| formula | symmetry | system | method | remark | result |
|---|---|---|---|---|---|
| zinc-blende GaP | F-43m | Cd on Ga's site next to a vacancy of P, charge +2, atom: Cd with 3 P at 2.45 Å, part of the defect | HSE06 ΔSCF on r2SCAN geometries | such values missed their lab check, which had only other elements; one k-point can split like atoms by about 0.3 eV | core-level Cd 3d binding-energy shift (relative to Cd on Ga's site at charge -1) 1.52 eV |
| wurtzite GaN | P63mc | Cd on Ga's site next to Sn on Ga's site, charge 0, atom: Cd with 4 N at 2.16 to 2.21 Å, part of the defect | r2SCAN ΔSCF | such values missed their lab check, which had only other elements | core-level Cd 3d binding-energy shift (relative to Cd on Ga's site at charge -1) 0.46 eV; initial-state part of the Cd 3d shift (relative to Cd on Ga's site at charge -1) 0.47 eV; final-state (screening) part of the Cd 3d shift (relative to Cd on Ga's site at charge -1) -0.01 eV |
| zinc-blende indium phosphide | F4̄3m, no. 216 | nearest-neighbor P_In–Cd_In pair, charge -1, atom: Cd with 4 P at 2.53 to 2.63 Å, part of the defect | PBEsol ΔSCF on r2SCAN geometries | such values missed their lab check, which had only other elements; one k-point can split like atoms by about 0.3 eV | core-level Cd 3d binding-energy shift (relative to Cd on In's site at charge -1) 0.15 eV |